Simulation summary

NbMoN2 in P-3m1, +2% biaxial strain in the (0001) plane by r2SCAN+rVV10 => near-Fermi-level density of states (DOS, window half-width ≈ 0.2 eV) 0.411 states/eV per atom, average Fermi velocity 5.689 10⁵ m/s
tetragonal perovskite lead titanium oxide, +0.8% uniaxial strain along [001] by DFT-PBE => average strain perpendicular to the loading direction -0.145 %
Si2GeO6 in C222 by PET-OMAD-S (machine-learned potential) => mean atomic volume 14.7 Å³/atom
In6P5As in C222, -2.4% biaxial strain in the (001) plane by DFT-PBEsol => mean atomic volume 25.3 Å³/atom
La3Pd3As4 in I-43d by DFT-r2SCAN => near-Fermi-level density of states (DOS, window half-width ≈ 0.4 eV) 0.755 states/eV per atom
PbPd2O3 in Cmmm by DFT-r2SCAN => mean atomic volume 14.8 Å³/atom
WVSeTe3 in P3m1, on the lattice of WMoSeTe3 by DFT (LDA) (remark: doubtful) => near-Fermi-level density of states (DOS, window half-width ≈ 0.2 eV) 0.345 states/eV per atom, spin polarisation in the vicinity of the Fermi level -35.00 %
Mg5S3SeTe in Imm2 by PET-OMat-S+D3(BJ) (machine-learned potential) => formation energy from the elements -1.28 eV per atom